First-principles data

At the optB88-vdW//rev-vdW-DF2 level, the dissociation of AlH2(hfac)* into AlH2* and hfac* on Rh(111) (hfac: hexafluoroacetylacetonate) (remark: this method puts whole depositions too far uphill; a bond is so stretched that an adsorbate may be little more than its pieces) shows a ΔE_rxn (species adsorbed separately) of 0.70 eV.
At the rev-vdW-DF2//r²SCAN+rVV10 level, the reaction [C4H9N]H* + RuO4 → [C4H9N]ORuO2(OH)* at a full inhibitor layer of butylamine (bound by BuNH2 → C4H10N* + ½ H2; 6.1 per nm²) on bare (111) face of copper (simulation cell cross-section 1.48 nm²) (remark: not checked against measurements) shows a ΔE_rxn (separated reactants → adsorbed products) of -0.88 eV.